HSE06 at r2SCAN's lattice run on 4H-SiC in P63mc, As on Si's site next to S on C's site, 4H polytype, charge +1, C3v symmetry finished: ⟨d(S–Si)⟩ over 3 Si neighbors of the defect S = 2.141 Å